{"compound": "baddeleyite (ZrO₂)", "system": "Au incorporated on the Zr sublattice, spin state with total moment 0 μB for defect charge +1 and 1 μB for defect charge 0", "method": "hybrid DFT (HSE06)", "remark": "one charge is never the lowest (negative U); the host also self-traps holes; such energies were too low in their lab check", "vertical absorption energy for exciting a valence band electron to the defect at charge +1 [eV]": 4.34}
{"compound": "monoclinic HfO₂", "space_group": "P2₁/c", "system": "Lu incorporated on the Hf sublattice complexed with an O vacancy defect, O site type: 3 × Hf at mean 2.08 Å, spin polarization 0 μB at q = -1 and 1 μB at q = -2", "method": "hybrid DFT (HSE06)", "remark": "the pair isn't bound at some charges; such energies were too low in their lab check", "vertical electron photoionization energy of the defect in charge state -2 [eV]": 0.93}
{"compound": "beta-Ga₂O₃", "space_group": "C2/m", "system": "Se incorporated on the O sublattice, O site surrounded by 4 Ga atoms averaging 2.01 Å away, m_tot(q = +4) = 0 μB, m_tot(q = +3) = 1 μB, q = +3 not in its ground-state configuration", "method": "hybrid DFT (HSE06)", "remark": "it has rearranged away from the named sites; one charge is never the lowest (negative U); an unsure charge correction; such energies were too low in their lab check", "vertical electron photoionization energy of the defect in charge state +3 [eV]": 3.96}
{"compound": "C-type Y₂O₃", "system": "Si incorporated on the Y sublattice, Y site type: 6 × O at mean 2.28 Å, spin polarization 0 μB at q = +1 and 1 μB at q = 0", "method": "HISS", "remark": "one charge is never the lowest (negative U); such values missed their lab check", "vertical electron photoionization energy of the defect in charge state 0 [eV]": 2.04}